Computed values

Within HSE06@PBE, Al2PAs (space group P-4m2) is found to have a calculated smallest direct gap of 2.146 eV. ordered MgSn₀.₅Si₀.₅N₂ (space group #82) (-0.8% uniaxial strain along [001]) was studied in DFT (PBE), where its static dielectric constant equals 9.7. ordered Ba₀.₅Sr₀.₅TiO₃ (space group #99) was studied in DFT (LDA), where its calculated electronic band gap equals 1.78 eV. When Ba0.5Sr0.5TiO3 (alloy, Pm-3m) is measured, the optical gap is 3.96 eV (film). NaRhGe₃ (space group #107) was studied in PET-OMat-S (machine-learned potential), where its incompressibility equals 70 GPa.